{"compound": "Ni1 Pb1 Th1(110) surface", "space_group": "F-43m, cubic", "system": "d_slab = 7.0 Å", "method": "HSEsol+SOC", "remark": "doubtful: it includes the strain energy of another functional's geometry", "specific surface energy [J/m2]": 1.5}
{"compound": "Sc3Ag2Ga4", "space_group": "C2/m", "system": "(001) surface, 7.3 Å film", "method": "HSE06 hybrid DFT", "remark": "doubtful: it includes the strain energy of another functional's geometry", "specific surface energy [J/m2]": 1.2}
{"compound": "Cu1 Fe1 O3(0001) surface", "space_group": "R-3, rhombohedral", "system": "d_slab = 4.5 Å", "method": "LDA+U", "remark": "not the ground state; doubtful: it includes the strain energy of another functional's geometry", "specific surface energy [J/m2]": 1.1}
{"compound": "Cu2 S3 Si1(100) surface", "space_group": "Cmc21, orthorhombic", "system": "d_slab = 5.4 Å", "method": "HSEsol", "remark": "doubtful: it includes the strain energy of another functional's geometry", "specific surface energy [J/m2]": 0.3}
{"compound": "C3 Cr2 Ta2(001) surface", "space_group": "C2/m, monoclinic", "system": "d_slab = 9.7 Å", "method": "BEEF-vdW", "remark": "doubtful: it includes the strain energy of another functional's geometry", "specific surface energy [J/m2]": 2.3}
{"compound": "Nb2 Ti1(110) surface", "space_group": "I4/mmm, tetragonal", "system": "d_slab = 11.5 Å", "method": "optB88-vdW", "remark": "doubtful: it includes the strain energy of another functional's geometry", "specific surface energy [J/m2]": 2.1}
{"compound": "Al3 Pt1 Ti2(10-10) surface", "space_group": "P63/mmc, hexagonal", "system": "d_slab = 4.5 Å", "method": "r2SCAN meta-GGA", "remark": "doubtful: it includes the strain energy of another functional's geometry", "specific surface energy [J/m2]": 1.7}
{"compound": "Ga5 Ru6 Ta1(010) surface", "space_group": "Cmmm, orthorhombic", "system": "d_slab = 19.2 Å", "method": "PET-MAD-S 1.6 (machine-learned potential)", "specific surface energy [J/m2]": 1.9}